Simulation summary

According to r2SCAN meta-GGA, ZnAlB in P3m1 has a states at the Fermi level of 0.18 per eV per atom.
At the r2SCAN+rVV10 level, Sc5Sb4Te in Immm shows a states at the Fermi level of 0.25 per eV per atom.
According to r2SCAN meta-GGA, Li5Hg4Pb in P4/mmm has a states at the Fermi level of 0.30 per eV per atom.
According to r2SCAN meta-GGA, CoDyIn$_5$ in P4/mmm, no. 123 has a states at the Fermi level of 0.31 per eV per atom.
At the r2SCAN meta-GGA level, InTi$_2$Zn in P4/mmm, no. 123 shows a states at the Fermi level of 0.26 per eV per atom.
At the r2SCAN+rVV10 level, Ag4Br2Cl5 in P-1 shows a states at the Fermi level of 0.45 per eV per atom.
At the r2SCAN meta-GGA level, Au$_3$InSn$_2$ in I4/mmm, no. 139 shows a states at the Fermi level of 0.42 per eV per atom.
At the r2SCAN meta-GGA level, ScTi$_4$Zn$_5$ in P4/mmm, no. 123 shows a states at the Fermi level of 0.36 per eV per atom.